## Ca3Hf2ZrP6 (C2/m)
r²SCAN results
5d-projected electron count per Hf site in the occupied bands: 2.8
4d-projected electron count per Zr site in the occupied bands: 2.8
3p-projected electron count per P site in the occupied bands: 4.3
centre of gravity of the occupied P 3p states with respect to the Fermi energy: -2.51 eV